{"compound": "diamond (Fd-3m) with 3.12% of the C atoms replaced by N (5.5×10²¹ cm⁻³)", "system": "non-SOC calculation, ordered array of charge-neutral dopants, undoped r2SCAN cell parameters, dopant point group 3m", "method": "LAK on r²SCAN geometries", "remark": "not checked against measurements", "nitrogen character of the conduction band edge [%]": 10, "CBM spin splitting (minority − majority) [eV]": -0.581}